DFT results

## wurtzite GaAs, Ga-on-As antisite defect (Ga_As)
HSE06 results
(-/2-) defect level above the top of the valence band: 0.78 eV
(-/2-) defect level below the bottom of the conduction band: 0.56 eV

## Rb3PdH5 (space group P4/mbm), vacancy on the H sublattice (V_H), 2b site (0, 0, 0.5)
HSE06 results
remark: further charges may be stable
(+/0) defect level above the top of the valence band: 2.64 eV
(+/0) defect level below the bottom of the conduction band: 1.16 eV
(0/-) defect level above the top of the valence band: 3.53 eV
(0/-) defect level below the bottom of the conduction band: 0.27 eV